Computed values

compound & case & functional & remark & initial-state In 1s binding-energy shift (relative to its element's mean in the defect-free film) [eV] & initial-state In 1s binding-energy shift (relative to the same atom without the defect) [eV] \\
\hline
a-InGaZnO4 at a low density of 4.75 g/cm³ & In atom (bonded to 5 O and 1 H; to 6 O without the defect; 1.91 Å from the defect) at an O vacancy holding one H (charge +1; as H on metal; the missing O was bonded to 1 In and 3 Zn; nearest metals Zn at 1.9 Å, In at 1.9 Å, Zn at 2.0 Å, Zn at 3.1 Å and Zn at 3.2 Å) & r2SCAN & not checked against measurements; a learned potential made the glass; without the cell's charged background, about 0.2 eV higher per unit of positive charge; with the core hole its sign may differ & 0.47 & 0.19 \\